Computed values

Within PBEsol, AlScLu2O6 [I4/m, No. 87] is found to have a formation enthalpy of -3.35 eV per atom.
CrNd2B4 [Ibam, No. 72] was studied in PBE, where its formation enthalpy equals 0.17 eV per atom.
SnTiSrPbO6 [P4/mmm, No. 123] was studied in MACE-MPA-0 (machine-learned potential), where its formation enthalpy equals -2.39 eV per atom.
Within r2SCAN, a free-standing 2D crystal of WTaTe4 (remark: doubtful: it includes the strain energy of another functional's geometry) is found to have a formation enthalpy of -0.21 eV per atom.
Ga4Br7 [R-3m, No. 166] was studied in r2SCAN, where its formation enthalpy equals -0.86 eV per atom.
Within PET-OMat-S+D3(BJ) (machine-learned potential), MgKCsSe2 [P-4m2, No. 115] is found to have a formation enthalpy of -0.85 eV per atom.
Within WC, Ti3C2Ge [P63/mmc] (remark: doubtful: it includes the strain energy of another functional's geometry) is found to have a formation enthalpy of -0.98 eV per atom.
Pb2Cs2Cl3I3 [P-4m2, No. 115] was studied in PBEsol, where its formation enthalpy equals -1.47 eV per atom.
Within PET-MAD-S 1.6 (machine-learned potential), MoReSe4 [P-3m1, No. 164] (remark: doubtful: it includes the strain energy of another functional's geometry) is found to have a formation enthalpy of -0.42 eV per atom.
Within PBEsol, InGaScAlO6 [R3] is found to have a formation enthalpy of -2.56 eV per atom.
delta-molybdenum mononitride [P63mc, No. 186] was studied in r2SCAN, where its formation enthalpy equals -0.51 eV per atom. Experimentally, MoN (phase not stated) has a formation enthalpy of -17 kcal/mol.
W4S5Se3 [Cm, No. 8] (ordering with Cm symmetry, 25% of pairs unlike) was studied in LDA (remark: doubtful: it includes the strain energy of another functional's geometry), where its formation enthalpy equals -0.86 eV per atom.